Simulation summary

LAK gives La2 Sb1 Te3 (P4/nmm) (remark: doubtful) a density of states within about 0.4 eV of the Fermi level of 0.198 states/eV per atom.
SevenNet-0 (machine-learned potential) gives the neutral Na vacancy (site 1 of 3) in Mn1 Na2 Se4 Si1 (P-4) (supercell size: 32 atoms, reference: pure elements) a formation energy of 1.7 eV.
AM05 predicts that Hf3 Se1 (I-4) has a density of states within about 0.4 eV of the Fermi level of 0.661 states/eV per atom.
r²SCAN gives WMo3P6As2 (Cm) a theoretical band gap of 0.0 eV.
r²SCAN+SOC predicts that the (010) surface of Mg5Rh6Bi (Cmmm) (13.2 Å film) (remark: doubtful: it includes the strain energy of another functional's geometry) has a surface energy of 1.8 J/m².
HSE predicts that the (100) face of Ge2 In1 Pd7 (I4/mmm) (4.0 Å thick film) (remark: doubtful: it includes the strain energy of another functional's geometry) has a surface energy of 1.3 J/m².
GGA-PBEsol predicts that a Hf dopant on a Sc site in In2 N4 Sc1 Y1 (C2/m) (1 out of 4) has a substitution energy of 0.2 eV.
r²SCAN+rVV10 gives the neutral Co vacancy (next to 4 Co and 8 Ni) in Co2 Cu2 Ni3 (I4mm) (supercell size: 35 atoms, reference: pure elements) (remark: doubtful: it includes the strain energy of another functional's geometry) a formation energy of 1.9 eV.
GGA-PBEsol predicts that I substituting for S (site 1 of 6) in Zn4S3Se (Cm) (1 in 12) (remark: doubtful: the cell, or its vacuum, may be too small for this result) has a theoretical widest gap near the Fermi level of 1.328 eV.
r²SCAN gives the (11-20) face of Al1 Co1 Rh2 (P3m1) (8.0 Å thick film) a density of states within about 0.2 eV of the Fermi level of 0.851 states/eV per atom, a spin polarisation near the Fermi level of -2.76 % and a largest spin moment on one atom of 1.984 μB.
HSE gives the (100) face of Ge1 La1 Ti1 (P4/nmm) (10.3 Å thick film) (remark: doubtful: it includes the strain energy of another functional's geometry) a surface energy of 1.3 J/m².
r²SCAN gives a Pb dopant on a Sn site (site 6 of 8) in Au5 Cu3 Sn8 (P3m1) (1 out of 24) a density of states within about 0.4 eV of the Fermi level of 0.329 states/eV per atom.
r²SCAN gives a Ru dopant on a Co site (site 3 of 5) in Co5 Fe7 Ni1 Pd1 (P4mm) (10% Ru doping) a density of states within about 0.4 eV of the Fermi level of 0.633 states/eV per atom, a spin polarisation near the Fermi level of -57.91 %, a net spin moment of the cell of 62.64 μB and a largest spin moment on one atom of 3.221 μB.
r²SCAN gives a Nb dopant on a Zr site (site 2 of 2) in Hf1 O8 Zr3 (I-42m) (1 out of 12) a substitution energy of 3.3 eV.
HSE predicts that Pd2 Si1 Y1 (P63/mmc) has a density of states within about 0.2 eV of the Fermi level of 0.360 states/eV per atom.
PET-OMat-S (machine-learned potential) predicts that MoNi2Si3 (R3m) has a shear modulus (Hill average) of 52.12 GPa, a Young's modulus (Hill average) of 141.2 GPa, an elastic constant C11 of 218.9 GPa, an elastic constant C12 of 129.3 GPa, an elastic constant C13 of 128.4 GPa and an elastic constant C33 of 254.5 GPa.
HSE predicts that a Mn dopant on a Ti site in Si2 Ti1 (P3212) (1 out of 9) has a substitution energy of 2.8 eV.
rev-vdW-DF2 predicts that Mo2 Nb1 Te8 W1 (Pm) has a density of states within about 0.4 eV of the Fermi level of 0.370 states/eV per atom.
MS-B86bl gives Ca6 N1 S1 Sn2 (Fm-3m) a density of states within about 0.4 eV of the Fermi level of 0.476 states/eV per atom.
r²SCAN gives an As dopant on a Se site in Cs1 Ga1 Se2 (C2/c) (1 out of 16) a theoretical widest gap near the Fermi level of 1.765 eV and a theoretical gap between filled and empty levels of 1.035 eV.
MGGAC gives an Au dopant on a Co site in Co1 Ta3 (Pm-3n) (1 out of 8) a density of states within about 0.4 eV of the Fermi level of 0.779 states/eV per atom.
HSE predicts that a film, in (100) orientation, of Rh1 Si1 Ti1 (slab thickness of about 12 Å) has a density of states within about 0.2 eV of the Fermi level of 0.450 states/eV per atom.
GGA-PBEsol predicts that an Al dopant on a Zn site in Ni1 Pd2 Zn1 (P4/mmm) (1 out of 8) has a density of states within about 0.4 eV of the Fermi level of 0.948 states/eV per atom.
HSE gives Al1 C4 Cd1 Ge2 Mo8 (Imm2) (remark: doubtful: it includes the strain energy of another functional's geometry) a formation energy of -0.1 eV per atom.